First-principles data

bare Al(100) slab, one impact of a neutral 25 eV Ar atom, at normal incidence, lateral offsets 1.06 Å and 1.96 Å from two Al atoms at the top, surface at 0 K, at F_max on the projectile / RPBE on r2SCAN geometries (remark: not checked against measurements; one trajectory, not a mean) / potential energy U, with U = 0 for the slab at rest and the projectile infinitely far away 9.46 eV
α-cristobalite SiO2(101) with single silanols (one OH per surface Si) at 4.9 per nm², reaction O-WCl4* + BEt3 → O-WEtCl3* + BEt2Cl (ligand swap with a co-reactant; following O-H* + WCl5 → O-WCl4* + HCl; the grafted W is bonded to one O and one OH of the surface), 1.63 nm² simulation cell / HSE06-D3(BJ)//r2SCAN+rVV10 (remark: not checked against measurements; the reference surface relaxed to a lower form) / reactant adsorption energy (negative if bound) -0.66 eV / reaction energy ΔE, separated reactants → separated products -0.07 eV / reaction energy at the most stable site found, from separated reactants to separated products -0.09 eV / ΔE_rxn from the separated reactants to the adsorbed products, prior to desorption -0.33 eV / E_des of the gaseous product 0.26 eV
the reaction Ir(acac)(CO)* → Ir(CO)* + acac* on Ir(100), acac: acetylacetonate / r2SCAN+rVV10//rev-vdW-DF2 (remark: this method puts whole depositions too far uphill) / reaction energy for separately adsorbed reactants and products -0.01 eV
amorphous phase of In-Ga-Zn-O with 3:2:1 cation stoichiometry, O atom (neighbours In at 2.03 Å (which has 7 O), In at 2.07 Å (6 O), In at 2.07 Å (6 O)), defect-free quenched configuration #4, spectral broadening 1 eV, measured ZnO peak used as the energy calibration standard / LAK with a full core hole on r2SCAN geometries (remark: not checked against measurements; a learned potential made the glass) / O K-edge XANES peak height (absolute cross section, peak 1 of 3) 0.95 Mb / cross section at the 2nd of 3 maxima in the O K-edge NEXAFS 0.87 Mb / O K-edge absorption cross section at the 3rd of 3 peaks 0.36 Mb
interstitial hydrogen in amorphous indium gallium zinc oxide (In:Ga:Zn = 2:1:1), number of atoms: 171, sample index: 8, Fermi level: CBM, reference: ½H2 / DFT-HSE06 (remark: a learned potential made the glass; the activation energy is too high, to judge by measurements) / formation energy of the most stable site plus percolation barrier for migration, charge +1 0.09 eV
amorphous InZnO_x (In/Zn = 2/1), O atom (bonded to 4 In at 2.21 to 2.40 Å), defect-free, melt-quenched sample 6 / LAK on r2SCAN geometries (remark: such values missed their lab check; a learned potential made the glass) / nuclear quadrupole coupling constant C_Q of ¹⁷O 2.13 MHz
amorphous phase of In-Ga-Zn-O with 2:1:2 cation stoichiometry, O atom (bonded to 1 In, 1 Ga and 2 Zn; 3.20 Å from the defect) at an O vacancy (charge 0; the missing O was bonded to 2 Ga and 1 Zn; nearest metals Ga at 1.3 Å, Zn at 1.9 Å, Ga at 2.7 Å, Zn at 2.8 Å and In at 3.4 Å) / DFT-r2SCAN (remark: such values missed their lab check; a learned potential made the glass; includes a lasting rearrangement of the glass; the sign means little, as η is near 1) / nuclear quadrupole coupling constant C_Q of ¹⁷O -2.38 MHz / ηQ 0.99
amorphous In-Ga oxide (In:Ga = 1:1), O atom (bonded to 3 In; 2.84 Å from the defect) at an O vacancy holding one H (charge -1; as H on metal; the missing O was bonded to 1 In and 2 Ga; nearest metals Ga at 2.0 Å, Ga at 2.2 Å, In at 2.3 Å, In at 2.8 Å and In at 3.5 Å) / DFT-r2SCAN (remark: not checked against measurements; a learned potential made the glass; metals trap two of the electrons, and in HSE06 such forms are almost never as stable as charge +1; includes a lasting rearrangement of the glass; without the cell's charged background, about 0.2 eV higher per unit of positive charge; with the core hole its sign may differ) / initial-state O 1s core-level shift (CLS) from the mean O binding energy in the defect-free film -0.06 eV / O 1s BE shift (initial state only, same atom, defective minus pristine) 0.37 eV
amorphous HfO2 capacitor with TiN(001) electrodes, added Ti atom (bonded to 5 O at 1.88 to 2.17 Å and 1 N at 2.05 Å; 2.1 Å into the amorphous HfO2 from the electrode's outer plane) at Ti on Hf's site (2.1 Å into the amorphous HfO2 from the electrode's outer plane) in a stack / DFT-r2SCAN (remark: one small model of the interface; the stack has a lower, rebuilt form) / Bader charge on Ti in the ground state 2.07 e / electron gain on the core-hole atom in bands within about 1 eV of the Fermi level 1.38
transition state of the first step in aqueous-phase Mo-O cleavage of the MoO3 model compound MoO2(OH)-OMoO2OH by F⁻, 1 further explicit water, etchant at 1 mol/L, a path on which the metal first binds the new group; at this point: Mo-F forms and H transfer / B3LYP-D4/C-PCM / interatomic distance r(Mo-O) for the bond to the departing group 1.869 Å / imag. freq. (abs. value) 131 cm⁻¹ / bond-forming Mo–F distance 2.412 Å / attack angle relative to the bond to the leaving group 79 degrees
luzonite-type Ga0.75Al0.25As, Mo substituting for Ga, chemically ordered alloy / DFT-HSE06 / maximum stable charge state 1 e / q_min (lowest stable charge state) -1 e
clean (0001) surface of ruthenium, O atom (bonded to C; one of 3 alike) of intact adsorbed Cr(CO)6, surface coverage 0.99 nm⁻² / RPBE ΔSCF on r2SCAN+rVV10 geometries (remark: not checked against measurements; at best metastable, as a reacted form is lower; a charge-transfer final state, so the main line may lie higher) / O 1s BE shift (after adding the work function of the surface without adsorbates, reference: O attached to C in Cr(CO)6 vapor) -2.10 eV
bare InP(110) surface, reaction H2S → SH* + H* (dissociative adsorption), 1.47 nm² simulation cell / rev-vdW-DF2//r2SCAN+rVV10 (remark: r2SCAN+rVV10 missed its lab check on barriers) / activation barrier from the adsorbed state 0.84 eV / apparent activation energy (TS relative to the separated reactants) 0.05 eV / barrier for the reverse reaction 1.07 eV
chd adsorbed on Mo(110) precovered with 1.1 PhMe per nm², 1.75 nm² cell, chd: 1,3-cyclohexadiene / r2SCAN+rVV10//rev-vdW-DF2 (remark: the same calculation in rev-vdW-DF2 missed its lab check on clean surfaces; the clean surface's cell may differ in width) / change in adsorption energy relative to the clean surface (positive = weaker binding) 0.17 eV
monoclinic O2Zr, N interstitial, μ_tot(q = +4) = 1 μB, μ_tot(q = +3) = 0 μB, q = +3 in a metastable atomic configuration / DFT-r2SCAN (remark: one charge is never the lowest (negative U); from an extrapolated curve; such barriers missed their lab check, and real ones can be far lower) / classical electron trapping barrier from configuration-coordinate potential energy curves, defect charge +4 before capture 1.12 eV / non-radiative electron-capture barrier by Marcus theory, starting from charge state +4 0.98 eV
rhombohedral LaAlO3 (R-3c), Co on Al's site, net spin 0 μB at charge 0 and 1 μB at charge -1, in a metastable form at charge -1 / HSE06 + one-dimensional multiphonon theory (remark: a lower electronic state was found; from an extrapolated curve; such values missed their lab check badly, and real capture can be far faster) / σn (direct multiphonon, 300 K, q = 0) 6.8e-18 cm² / σn (direct multiphonon, 150 K, q = 0) 5e-18 cm² / σn (direct multiphonon, 450 K, q = 0) 1.1e-17 cm² / nonradiative electron capture coefficient at 300 K, direct multiphonon emission, for a center initially in charge state 0 1e-10 cm³/s / activation energy of the electron capture cross-section near 300 K, charge state 0 0.03 eV
H-containing amorphous SiOCN (11 at.% H, simulated as Si40O40N18C10H14), reaction Si-O + H2S → Si-SH + H-O of one molecule with one Si-O bond, for one 1.63 Å Si–O bond chosen for its low-energy transition state, attacked Si coordinated by 4 O, leaving O by 2 Si, Si–O–Si angle 144° / PBE0-D3(BJ) on r2SCAN+rVV10 geometries (remark: not checked against measurements; the glass is a bond-switching model) / energy of the pre-reaction complex relative to the gas-phase molecule and the bare glass -0.67 eV
amorphous GaZnO_x (Ga/Zn = 1/1), O atom (neighbours Ga at 1.87 Å (which has 4 O), Zn at 1.90 Å (3 O), Zn at 1.97 Å (4 O), Zn at 2.15 Å (4 O); 2.75 Å from the defect) at an O vacancy (charge +2; the missing O was bonded to 4 Zn; nearest metals Zn at 2.3 Å, Zn at 2.5 Å, Zn at 2.7 Å, Zn at 2.7 Å and Ga at 3.3 Å) / LAK on r2SCAN geometries (remark: such values missed their lab check; a learned potential made the glass) / nuclear quadrupole coupling constant C_Q of ¹⁷O 1.11 MHz / ηQ 0.01
amorphous phase of In-Ga-Zn-O with 2:1:3 cation stoichiometry, In atom (bonded to 5 O; 3.95 Å from the defect) at an O vacancy (charge +2; the missing O was bonded to 3 In and 1 Zn; nearest metals In at 2.3 Å, In at 2.3 Å, In at 2.4 Å, Zn at 2.8 Å and Zn at 3.3 Å) / DFT-r2SCAN (remark: such values missed their lab check, which had only other elements; a learned potential made the glass) / C_Q(¹¹⁵In) 161 MHz / ηQ 0.33
the aqueous cleavage of the Si-H bond of SiH(GeH3)(OH)-H (a cluster model of SiGe) by HF, 3 further explicit waters, etchant at 1 mol/L, associative path / PBE0-D3(BJ)/SMD//B3LYP-D4 (remark: this method missed its lab check; the change with temperature is unreliable) / log10(k_Eyring/s⁻¹) per bond at 80 °C with 1 mol/L etchant 2.5
Si2Ti (Cmcm), freestanding [100]-oriented nanowire, 1.47 nm in diameter,, 42 atoms per unit cell, composition Ti14Si28, T = 300 K, transport along the wire axis, projected onto atomic spheres / DFT-r2SCAN (remark: magnetic here, unlike the bulk, perhaps spuriously; functionals differ widely on its moments; its moments gain little, and may vanish with more k-points) / fraction of the ballistic conductance carried by undercoordinated atoms 66.0 %
decomposition of chemisorbed or physisorbed CH3CH2CH2 to surface-bound CH3CHCH2 and H on Al/Ru-terminated RuAl(110) / harmonic transition-state theory on RPBE//rev-vdW-DF2 / lg(k_fwd/s⁻¹) at 200 °C 12.7 / lg(k_fwd/s⁻¹) at 300 °C 12.8 / lg(k_fwd/s⁻¹) at 400 °C 12.8 / log10 of the reverse reaction rate per site in s⁻¹ at unit coverages and 300 °C 8.2
gaseous CrO2(OH)(OiPr)⁺, doublet, cation of: hydroxo(isopropoxo)dioxochromium / ωB97X-D3(BJ) (remark: the ion is at best metastable) / ZPVE 3.204 eV
wurtzite GaN (P6_3mc), Mn substituting for Ga complexed with P substituting for N, charge +1, spin 3/2, about Cs symmetry, nucleus: Ga with 3 N at 1.92 to 1.93 Å and 1 P at 2.25 Å, 3.72 Å from the atom with the most spin, mean of 2 alike / r2SCAN on HSE06 geometries (remark: the isotropic part lacks core polarization; in a test radical the isotropic part was over 25% off the all-electron value) / ⁶⁹Ga isotropic hyperfine coupling 15.3 MHz / b(⁶⁹Ga) (axial hf term, A∥ = a + 2b) 1.96 MHz